First-principles data

At the DLPNO-CCSD(T)/CBS//B3LYP-D4 plus ωB97M-V/SMD solvation with no outer waters level, the ligand-exchange equilibrium [AsO2(OH)2]⁻ + C2H4O2 ⇌ [AsO2(C2H3O2)(OH)]⁻ + H2O in water (ligand, in any protonation state: acetate) (remark: not checked against measurements, and ωB97M-V/SMD's mean absolute error on binding constants is 8.1 log units) shows a log K value for the reaction at 25 °C of -3.6.
According to r²SCAN-D4/SMD//B3LYP-D4, the breaking in water of the silicon–oxygen bond of Si(OH)F2-OSiH3, a cluster mimicking SiO2, by NH2OH binding through its own oxygen (plus 3 explicit H2O, etchant conc. 1 M, proceeding associatively) (remark: this method missed its lab check) has a Gibbs free energy of the reactant complex relative to the separated reactants at 25 °C of 0.4 kJ/mol, a ΔG‡(TS1) vs. separated reactants (Si–O formation, 25 °C) of 15.7 kJ/mol, a ΔG of the first intermediate (adduct) vs. separated reactants at 25 °C of -5.6 kJ/mol, a ΔG_TS2 relative to the free reactants (Si-O bond forming, T = 25 °C) of 33.3 kJ/mol, a Gibbs free energy of the second intermediate (adduct) relative to the separated reactants at 25 °C of 22.8 kJ/mol and a free energy at 25 °C of the third activated complex (3 hydrogen transfers) with the separated reactants taken as zero of 42.1 kJ/mol.
According to PBEsol on r²SCAN+rVV10 geometries, the Mg-for-Al and O-for-N co-substitution pair at the (11-20) 180° domain wall of wurtzite-structure AlN (armchair IDB, q = 0, defect sites (0.333, 0.667, 0) and (0.333, 0.667, -0.5) in the nonpolar reference cell, 1 complex per 107 Å² of boundary) (remark: not checked against measurements) has a defect–domain-wall binding energy (positive = attractive) of 0.080 eV and a magnitude of ΔE between the domains on either side of the wall of 0.480 eV.
According to r2SCAN meta-GGA, an O atom (bonded to 2 In and 1 Zn; 3.73 Å from the defect) at interstitial H (charge -1; as a hydroxyl; nearest metals In at 2.5 Å, In at 2.6 Å, Zn at 2.6 Å, Zn at 2.7 Å and In at 2.9 Å) in amorphous In-Ga-Zn oxide (In:Ga:Zn = 5:1:6) (remark: such values missed their lab check; a learned potential made the glass; it may ionize in a larger cell; metals trap two of the electrons, and in HSE06 such forms are almost never as stable as charge +1; includes a lasting rearrangement of the glass) has a NQCC C_Q for ¹⁷O of 3.40 MHz and an EFG tensor asymmetry of 0.34.
At the DFT-LDA level, layered hexagonal (held flat) AlN with Ca on 8.33% of the cation sites and Si on 8.33% of the cation sites (stress-free, one quasi-random Al40Ca4Si4N48 cell) (remark: not checked against measurements) shows an energy referenced to the wurtzite polymorph of 194.8 meV per formula unit.
At the optB88-vdW//rev-vdW-DF2 level, the surface reaction W(C2H5)F2_ads → W(C2H5)F_ads + F_ads on single-crystal W(110) (remark: the same calculation in rev-vdW-DF2 missed its lab check) shows a forward barrier E_a,fwd, referenced to the adsorbed reactant of 0.34 eV.
According to PBE0-D3(BJ)//ωB97X-D3(BJ), the loss of H⁻ from AlH3(OH2) on gas-phase electron attachment to leave neutral AlH2(OH2) (remark: not checked against measurements) has a 0 K thermochemical limit for the reaction of 2.92 eV.
At the r2SCAN meta-GGA level, an O atom (bonded to 1 In, 1 Ga and 2 Zn; 2.42 Å from the defect) at an O vacancy holding one H (charge -1; as H on metal; the missing O was bonded to 2 Ga and 1 Zn; nearest metals Ga at 1.8 Å, Zn at 2.0 Å, Ga at 2.8 Å, Zn at 3.1 Å and Zn at 3.6 Å) in amorphous InGaZnO4 of low density (5.24 g/cm³) (remark: such values missed their lab check; a learned potential made the glass; it may ionize in a larger cell; metals trap two of the electrons, and in HSE06 such forms are almost never as stable as charge +1; the sign means little, as η is near 1) shows a NQCC C_Q for ¹⁷O of -1.51 MHz and an EFG tensor asymmetry of 0.90.
At the r²SCAN + T-matrix and Boltzmann transport level, Ga incorporated on the C sublattice (Ga_C) in 3C-SiC in #216 (q = +2, 2S = 3, no scattering by free electrons or holes) (remark: this method missed its lab check on dopants that give free carriers; the defect's scattering is probably a little low; leaves out scattering by the defect's spin or reorientation; may not be converged in the phonon mesh) shows a lattice thermal conductivity at room temperature for a defect concentration of 1 × 10¹⁷ cm⁻³ of 501 W/mK, a κ_lat(300 K) at a defect concentration of 1×10¹⁸ cm⁻³ of 476 W/mK, a phonon contribution to the thermal conductivity at room temperature with 1 × 10¹⁹ defects per cm³ of 384 W/mK and a κ_latt(300 K) at a defect concentration of 1×10²⁰ cm⁻³ of 209 W/mK.
According to B2GP-PLYP-D3(BJ)//ωB97X-D3(BJ), the gas-phase dissociative ionization e⁻ + RhCp(C2H4)2 → Rh(C2H4)2 + Cp⁺ + 2 e⁻ (remark: not checked against measurements) has a 0 K thermochemical limit for the reaction of 12.01 eV.
According to dielectric-dependent range-separated hybrid r²SCAN, Sn_ad on free-standing ML GaS (remark: such values missed their lab check) has a (2+/+) charge transition level above the VBM of 0.81 eV, a (2+/+) charge transition level below the CBM of 3.49 eV, a vacuum-aligned ε(+2/+1) of -6.53 eV, a (+/0) charge transition level above the VBM of 2.37 eV, a (+/0) charge transition level below the CBM of 1.92 eV and a vacuum-aligned ε(+1/0) of -4.97 eV.
According to PBEsol + Boltzmann transport with a constant mean free path, LaNi2Ge2 in #139 (r2SCAN lattice parameters and atomic positions) (remark: the same calculation in r2SCAN missed its lab check) has a 295 K Hall concentration (unsigned, from the mean Hall coefficient) of 4.64 ×10²² cm⁻³ and a Hall mobility μ_H at 295 K per nanometer of mean free path of 1.21 cm2/V·s.
According to harmonic transition-state theory on r²SCAN+rVV10//rev-vdW-DF2, the reaction cyclo[C(CH2CH3)(SiI)CHCHCHCH]* → (EtCp)* + SiI* on Ni/Si-terminated NiSi(111) (remark: the same calculation in rev-vdW-DF2 missed its lab check on barriers) has a log10 of the rate constant of the forward reaction in s⁻¹ at 200 °C of 5.5, a log10 of the rate constant of the forward reaction in s⁻¹ at 300 °C of 7.0, a log10 of the rate constant of the forward reaction in s⁻¹ at 400 °C of 8.1 and a 300 °C reverse rate constant per site at unit coverages, log10(k/s⁻¹) of -4.1.
At the DFT-LDA level, Ge-doped polar orthorhombic Hf0.5Zr0.5O2 (Pca2₁) with Ge on 6.25% of cation sites (Hf15Zr15Ge2O64 SQS supercell, one configuration, matched to the polar phase's (111) plane at -1% biaxial strain, own lowest-energy orientation) (remark: not checked against measurements) shows a theoretical E_g (counting any defect levels) of 3.8 eV.
According to LAK ΔSCF on r²SCAN geometries, an O atom (neighbours Zn at 1.94 Å (which has 4 O), Zn at 2.00 Å (4 O), In at 2.12 Å (6 O), In at 2.15 Å (6 O)) in amorphous indium zinc oxide with an atomic In:Zn ratio of 1:3 (pristine structure from quench run 4) (remark: not checked against measurements; a learned potential made the glass) has a core-electron binding energy shift ΔCEBE of O 1s from the O mean in the defect-free film of 0.19 eV.
At the r²SCAN ΔSCF level, Rh incorporated on the Hf sublattice (Rh_Hf) in ordered Hf0.5Zr0.5O2 in #7 (polar orthorhombic phase, Hf and Zr in alternate (001) planes, charge -1, atom: O with 1 Rh at 1.99 Å and 2 Zr at 2.02 to 2.16 Å, 2.0 Å from the defect) (remark: such values missed their lab check) shows an O 1s core-level shift relative to the same site in the perfect crystal of 0.09 eV, an O 1s BE shift referenced to the mean over O sites in the pristine host of -0.13 eV, an initial-state O 1s binding-energy shift with respect to the corresponding site in the pristine crystal of 0.39 eV and a final-state relaxation contribution to the O 1s BE shift from the perfect-lattice value at the same site of -0.30 eV.
According to r²SCAN+rVV10, HCl/SnO2(110) (rutile, 3.1 molecules nm⁻² adsorbed on the clean surface) (1.29 nm² surface cell) (remark: sensitive to the slab's thickness) has an avg. Bader partial charge, added H on 1 O of 0.63 e and a mean H-O bond length for added H bonded to 1 O of 0.979 Å.
According to r²SCAN on r²SCAN+rVV10 geometries, a C atom (in a molecule with no bond to the surface; bonded to H and 2 C; one of 5 alike) of intact adsorbed benzaldehyde on amorphous SiO2 surface at a coverage of 4.1 OH per nm² (adsorbed at a surface density of 0.69 × 10¹⁴ per cm²) (remark: one small patch, and a learned potential made the glass; the surface is metastable, as it has a lower form; at best metastable, as a reacted form is lower) has a ground-state q_Bader(C) of 0.02 e, an atoms-in-molecules (AIM) charge on C with the core vacancy present and its charge counted of -1.22 e, an adsorbate Bader electron gain in the core-hole state (overstates charge transfer) of 0.07 and an initial-state ΔBE(C 1s) range across like atoms (max − min) of 0.34 eV.
According to DFT (PBEsol), o-HfO2 (Pca2₁, polar) ((011) orientation, +2% biaxial strain, uniform P reversal, polar ↔ spacer layer exchange) (remark: not checked against measurements) has a ferroelectric switching barrier of 82.3 meV per formula unit and a c-axis spontaneous polarization, half the polarization change on switching of 48.9 μC/cm².
According to HSE06 on r²SCAN geometries, an H atom (of a hydroxyl; nearest O at 0.964 and 2.61 Å; its O has Zn at 1.92 Å (which has 4 O), Zn at 1.99 Å (5 O)) at interstitial H (charge +1; as a hydroxyl; nearest metals Zn at 2.4 Å, Zn at 2.5 Å, Zn at 2.7 Å, Ga at 3.1 Å and Ga at 3.1 Å) in amorphous In-Ga-Zn-O (In:Ga:Zn = 1:2:1) (remark: such values missed their lab check, which had only other elements; a learned potential made the glass) has a quadrupolar coupling C_Q(²H) of 0.311 MHz and an EFG tensor asymmetry of 0.07.
According to harmonic transition-state theory on r²SCAN+rVV10//rev-vdW-DF2, the reaction acac* → CH3C(O)CHC(CH2)O* + H* on Al-terminated θ-CuAl2(001) (acac: acetylacetonate) (remark: the same calculation in rev-vdW-DF2 missed its lab check on barriers; the surface itself rearranges) has a log10 of the rate constant of the forward reaction in s⁻¹ at 200 °C of 0.5, a log10 of the rate constant of the forward reaction in s⁻¹ at 300 °C of 2.5, a log10 of the rate constant of the forward reaction in s⁻¹ at 400 °C of 4.0 and a 300 °C reverse rate constant per site at unit coverages, log10(k/s⁻¹) of 2.3.
According to B2GP-PLYP-D3(BJ)//ωB97X-D3(BJ), the gas-phase dissociative electron attachment e⁻ + In(allyl)3 → In(allyl)2⁻ + allyl (remark: not checked against measurements) has a 0 K thermochemical limit for the reaction of 0.02 eV.
At the r²SCAN+rVV10 level, an isolated slab with 4 metal-atom layers built from bulk ferroelectric Pca21 ZrO2 in the (111) orientation (polar axis [001], positive face: F⁻ added, negative face: O → F, 1 each per 46 Å²) (remark: not checked against measurements) shows a tensile (+) or compressive (−) surface stress along the cell's 7.17 Å axis of 4.24 N/m, a surface stress σ_s perpendicular to the 7.17 Å cell vector (negative if compressive) of 2.97 N/m and a surface shear stress magnitude along the 7.17 Å cell vector of 0.17 N/m.
According to r2SCAN meta-GGA, O migration by the interstitial mechanism in Ni2Al3 in P-3m1 (remark: not checked against measurements; a lower path may have been missed; reaching this path from the most stable site may cost more) has a classical energy barrier to three-dimensional migration (no ZPE) of 3.35 eV and a ZPE-corrected migration barrier for 3D diffusion of 3.36 eV.